Simulation summary

crystal & space group & functional & remark & enthalpy of mixing ΔH$_{mix}$ from the Fm-3m end members Li$_2$O and K$_2$O [meV atom⁻¹] \\
\hline
ordered K$_{1.75}$Li$_{0.25}$O & #215 & LAK & doubtful: it includes the strain energy of another functional's geometry & 121.8 \\
ordered K$_{0.25}$Li$_{1.75}$O & #215 & DFT-r2SCAN & doubtful: the cell and its end members may not have kept one structure & 229.8 \\